Calculated properties

When an O atom (in C6H20GeHfN3O3; bonded to Ge and Hf; accepting an H bond from O) of the adsorbed product of the step Ge-O-H* + Hf(NMe2)4 → Ge-O-Hf(NMe2)3* + HNMe2 (earlier: GeCl4 binds at O-H and loses Cl as HCl, then H2O replaces the grafted group's Cl with OH, releasing HCl (three times)) on silanol-terminated SiO2 (α-cristobalite, (101) face) with 4.9 single ≡Si–OH sites per nm² (at a coverage of 0.61/nm²) is calculated with PBEsol ΔSCF on r²SCAN+rVV10 geometries (remark: its lab check passed, but had no case like this; the product may have lower forms), the O 1s XPS binding energy referred to the vacuum level of the surface before adsorption and calibrated to a single measured peak is 536.38 eV and the O 1s CLS relative to the substrate component is -1.56 eV.